First-principles data

orthorhombic CoNa2GeO4 in Pmn21, temp. 600 K by r²SCAN+U => cubic anharmonic force as a percentage of the harmonic force at classical thermal displacements 26, 4ph percentage of the scattering rate of heat-carrying modes 15, percentage of κ_lat carried by phonon coherences 11
tetragonal strontium calcium fluoride Sr4CaF10 in I4/m, temp. 300 K by r²SCAN => frequency ω at which the normalized cumulative κL of 100 nm grains reaches 50% 80 cm-1, frequency ω at which the normalized cumulative κL of 100 nm grains reaches 90% 231 cm-1
RhGe in Pnma by r²SCAN => plasma energy ħω_p 4.2 eV, rms Fermi velocity √⟨v_F²⟩ 0.47 ×10⁶ m/s, density of states at the Fermi level for both spins 0.45 per eV per atom, electron-phonon coupling parameter λep 0.63, electron–phonon transport coupling constant λtr 0.66, phonon energy at which the cumulative transport electron-phonon coupling reaches half its total 9.9 meV
monoclinic MoBa2O3F4 in Cc by r²SCAN => r.m.s. amplitude of vibration of barium parallel to the a axis at 298 K 0.096 Å, b-axis RMS displacement of Ba at 298 K 0.098 Å, 298 K rms displacement ⟨u_c²⟩^(1/2) of barium atoms 0.098 Å, r.m.s. amplitude of vibration of molybdenum parallel to the a axis at 298 K 0.082 Å, b-axis RMS displacement of Mo at 298 K 0.079 Å, 298 K rms displacement ⟨u_c²⟩^(1/2) of molybdenum atoms 0.075 Å
monoclinic MgTeO4 in P21/c by r²SCAN => Mg RMS displacement per axis at 298 K 0.074 Å, Te RMS displacement per axis at 298 K 0.050 Å, O RMS displacement per axis at 298 K 0.074 Å
monoclinic InGeO3 in C2/c, free holes by r²SCAN with spin–orbit coupling => peak thermoelectric power factor per relaxation time at 300 K 9.2 ×10¹⁰ W/(m K² s), peak thermoelectric power factor per relaxation time at 600 K 15 ×10¹⁰ W/(m K² s), peak thermoelectric power factor per relaxation time at 900 K 18 ×10¹⁰ W/(m K² s)
monoclinic sodium lanthanum iridium oxide NaLa2IrO6 in P21/c by r²SCAN => Na RMS displacement per axis at 0 K 0.056 Å, La RMS displacement per axis at 0 K 0.035 Å, Ir RMS displacement per axis at 0 K 0.027 Å, O RMS displacement per axis at 0 K 0.059 Å
monoclinic lanthanum titanium niobium oxide LaTiNbO6 in C2 by r²SCAN (remark: signs depend on the cell's orientation) => nonlinear optical coefficient d23 1.09 pm/V, nonlinear optical coefficient d14 -0.54 pm/V, nonlinear optical coefficient d16 0.52 pm/V, nonlinear optical coefficient d22 0.21 pm/V